First-principles data

| formula | space group | functional | result |
|---|---|---|---|
| ZrMnFe | Imma, No. 74 | DFT-r2SCAN | largest atomic moment 2.85 μB; magnetisation 0.92 T; size of the spin polarisation at Fermi level 20 %; lead of parallel spins over the best other order 21 meV per magnetic atom |
| Cs2CaVCl6 | Fm-3m, No. 225 | DFT-PBE | largest atomic moment 2.44 μB; magnetisation 0.00 T; lead of parallel spins over the best other order -3 meV per magnetic atom |
| La5PbBi2 | Ama2 | DFT-r2SCAN | largest atomic moment 0.43 μB; magnetisation 0.10 T; size of the spin polarisation at Fermi level 2 %; lead of parallel spins over the best other order 6 meV per magnetic atom |
| Li11Co2N7 | P1, No. 1 | DFT-r2SCAN | largest atomic moment 1.21 μB; magnetisation 0.00 T; lead of parallel spins over the best other order -17.2 meV per magnetic atom |
| Zn2FeO3 | Cmc21, No. 36 | r2SCAN+U | largest atomic moment 3.31 μB; magnetisation 0.00 T; lead of parallel spins over the best other order -23 meV per magnetic atom |
| KCr3O8 | C2/m, No. 12 | DFT-r2SCAN | largest atomic moment 2.22 μB; magnetisation 0.00 T; lead of parallel spins over the best other order -12 meV per magnetic atom |
| Na4CuO4 | Cmcm, No. 63 | r2SCAN+rVV10 | largest atomic moment 1.07 μB; magnetisation 0.00 T; lead of parallel spins over the best other order -19 meV per magnetic atom |
| LaCoO2 | R-3m | DFT-PBE | largest atomic moment 1.68 μB; magnetisation 0.00 T; lead of parallel spins over the best other order -5 meV per magnetic atom |
| GdGa2 | P6/mmm | DFT-PBE | largest atomic moment 7.04 μB; magnetisation 0.00 T; size of the spin polarisation at Fermi level 0.0 %; lead of parallel spins over the best other order -4 meV per magnetic atom |
| ZrTi2Fe3 | P63/mmc, No. 194 | DFT-r2SCAN | largest atomic moment 2.36 μB; magnetisation 0.52 T; size of the spin polarisation at Fermi level 7 % |
| K2Co2O5 | C2/m | r2SCAN+U | largest atomic moment 2.83 μB; magnetisation 0.00 T; lead of parallel spins over the best other order -138 meV per magnetic atom |
| Ba9Pd | Immm, No. 71 | DFT-r2SCAN | largest atomic moment 0.23 μB; magnetisation 0.02 T; size of the spin polarisation at Fermi level 11 %; lead of parallel spins over the best other order 348 meV per magnetic atom |